First-principles data

Within PBEsol, YLi2RbCl6 (R-3) (P = 6 GPa) is found to have a lowest optical phonon frequency at Γ (imaginary shown as negative) of 51.33 cm^-1, a mean electronic dielectric constant ε_∞ of 2.982, a zero-frequency electronic refractive index (directional average) of 1.727 and a birefringence Δn (n_e − n_o) of -0.092. Pb3GeS3Se (Pmmm) was studied in r2SCAN, where its lowest optical phonon frequency at Γ (imaginary shown as negative) equals -157.3 cm^-1.